First-principles data

Formula  Case  Theory  Remark  Result
near-interface Si dangling bond with two C and one N back-bonds at nitrided SiO2 on 4H-SiC(11-20)  0.6 Å into the 4H-SiC from interface 1, total charge 0, reaction: Si-H + HCl → Si-Cl + H2  HISS  one path at one site in one model; not checked against measurements  initial-state energy relative to the isolated neutral passivated site and gas-phase HCl 1.46 eV; energy of the activated complex (ref. charge-neutral passivated site alone and free HCl) 2.32 eV; E_final − [E(isolated neutral passivated site) + E(HCl, gas)] 0.48 eV; reaction energy from isolated reactants to isolated products -0.47 eV
a Si dangling bond (backed by two Si and one O) near the interface of HfO2/SiO2 on Si(001)  0.6 Å into the Si from interface 1, the upper (001) face of Si against SiO2, total charge 0, reaction: Si-H + HCl → Si-Cl + H2  DFT-r2SCAN  one path at one site in one model; not checked against measurements  initial-state energy relative to the isolated neutral passivated site and gas-phase HCl -0.71 eV; energy of the activated complex (ref. charge-neutral passivated site alone and free HCl) 1.89 eV; reaction energy from isolated reactants to isolated products -0.50 eV
SiO2 on Si0.75Ge0.25(001) strained to Si  Si dangling bond (backed by two Si and one Ge, a centre of the Pb family) near the interface, 0.9 Å into the Si0.75Ge0.25 from interface 1, total charge 0, reaction: Si-H + HCl → Si-Cl + H2  HISS  one path at one site in one model; not checked against measurements  initial-state energy relative to the isolated neutral passivated site and gas-phase HCl 0.69 eV; energy of the activated complex (ref. charge-neutral passivated site alone and free HCl) 1.77 eV; E_final − [E(isolated neutral passivated site) + E(HCl, gas)] -0.09 eV; reaction energy from isolated reactants to isolated products -0.40 eV